Calculated properties

At the transition-state theory on rev-vdW-DF2//r2SCAN+rVV10 level, the etch step (*Ge)GeF3 + HCl(g) → *GeH + GeClF3(g) (HCl breaking the last Ge-Ge back bond; once the site has reacted with 2 HF) on Ge(111), with one H on each top Ge atom (1.25 nm² cell) (remark: r2SCAN+rVV10 missed its lab check on barriers) shows a log₁₀[r(1 Torr, 25 °C)/s⁻¹] for reaction from the gas phase (r per free site) of -14.6, a log₁₀[r(1 Torr, 250 °C)/s⁻¹] for reaction from the gas phase (r per free site) of -6.9, a log₁₀[r(1 Torr, 600 °C)/s⁻¹] for reaction from the gas phase (r per free site) of -2.7, a log10 of the rate constant in s⁻¹ for reaction from the adsorbed state at 25 °C of -9.8, a log10 of the rate constant in s⁻¹ for reaction from the adsorbed state at 250 °C of -0.3 and a log10 of the rate constant in s⁻¹ for reaction from the adsorbed state at 600 °C of 4.8.
According to transition-state theory on HSE06-D3(BJ)//r2SCAN+rVV10 with a CCSD(T) cluster correction, the etch step (*CH2)SiF3 + HF(g) → *CH3 + SiF4(g) (HF breaking the last Si-C back bond) on OH-terminated SiO2(101) (α-cristobalite, single silanols, 4.9 OH nm⁻²) (in-plane cell area of 1.63 nm²) (remark: r2SCAN+rVV10 missed its lab check on barriers) has a log₁₀[r(1 Torr, 25 °C)/s⁻¹] for reaction from the gas phase (r per free site) of -24.0, a log₁₀[r(1 Torr, 250 °C)/s⁻¹] for reaction from the gas phase (r per free site) of -12.8, a log₁₀[r(1 Torr, 600 °C)/s⁻¹] for reaction from the gas phase (r per free site) of -6.7, a log10 of the rate constant in s⁻¹ for reaction from the adsorbed state at 25 °C of -23.0, a log10 of the rate constant in s⁻¹ for reaction from the adsorbed state at 250 °C of -8.0 and a log10 of the rate constant in s⁻¹ for reaction from the adsorbed state at 600 °C of 0.0.
At the transition-state theory on HSE06-D3(BJ)//r2SCAN+rVV10 with a CCSD(T) cluster correction level, the etch step H(g) → H (on the site's own Si), with the surface's N-Si parted (the first reaction of H• near the Si-N back bond (to *NH) of (*N)2(*NH)SiF) on β-Si3N4(0001) with a mixed termination of 6.0 NH and 6.0 F per nm² (in-plane cell area of 1.50 nm²) (remark: this method missed its lab check on barriers; a lower path may exist; another bond may react more easily; semilocal DFT tends to lower or remove radicals' barriers; the saddle may be that of another motion) shows a log₁₀[r(1 Torr, 25 °C)/s⁻¹] for reaction from the gas phase (r per free site) of -28.9, a log₁₀[r(1 Torr, 250 °C)/s⁻¹] for reaction from the gas phase (r per free site) of -14.6 and a log₁₀[r(1 Torr, 600 °C)/s⁻¹] for reaction from the gas phase (r per free site) of -7.0.
At the transition-state theory on r2SCAN+rVV10 level, the reaction Si-H* + InMe3 → Si-InMe2* + CH4 (ligand exchange on a hydrogen-ended surface) on H-terminated Si(110) (one H per surface Si atom) (simulation cell of area 1.25 nm²) (remark: not checked against measurements) shows a log10 of the pseudo-first-order rate constant (s⁻¹) for reaction of a free site with the gas at 1 Torr and 100 °C of -10.7, a log10 of the pseudo-first-order rate constant (s⁻¹) for reaction of a free site with the gas at 1 Torr and 200 °C of -8.5, a log10 of the pseudo-first-order rate constant (s⁻¹) for reaction of a free site with the gas at 1 Torr and 300 °C of -6.9, a log10 of the pseudo-first-order rate constant (s⁻¹) for reaction of a free site with the gas at 1 Torr and 400 °C of -5.8, a log10 of the rate constant (s⁻¹) for reaction from the adsorbed state at 100 °C of -3.6 and a log10 of the rate constant (s⁻¹) for reaction from the adsorbed state at 200 °C of -0.2.